Simulation summary

Co2Al5 (space group P63/mmc, #194), +1.6% biaxial strain in the (0001) plane | PBEsol | lattice parameter a 7.731 angstrom | unit-cell parameter c 7.465 angstrom | ρ 4.345 g/cm^3 | average distance from each atom to its closest neighbor 2.391 angstrom | minimum first-shell distance around Al 2.343 angstrom | largest Al–ligand distance in the first coordination shell 3.128 angstrom; vs observed: unstrained Co2Al5 (P63/mmc): a = 7.672, c = 7.605 Å; unstrained Co2Al5 (P63/mmc): density 4.329 g/cm³ (X-ray)
ordered NiGe0.5Si0.5 (space group Pmn21, #31), +1.5% biaxial strain in the (001) plane | PET-MAD-S 1.6 (machine-learned potential) | energy relative to the unstrained structure 3.592 meV/atom | mean in-plane stress (negative in compression) 2.967 GPa
ScMn2Sb2 (space group P-3m1, #164), +2.4% biaxial strain in the (0001) plane, other dimensions held | AM05 | calculated band gap Eg 0.0 eV
open-framework Si (Si24) | r²SCAN | calculated band gap Eg 0.7 eV; vs observed: band gap 1.3 eV (Si24, orthorhombic, direct, approximate value)